DFT results

1. KAg2Au3 (space group P6/mmm): r2SCAN incompressibility 81 GPa
2. zinc tin antimonide (110) (space group I-42d): RPBE (remark: on (110), C nearest to Sn, O to Sb and Zn) dissociative chemisorption energy of CO2 with fragments on neighbouring sites at the RPBE level 1.55 eV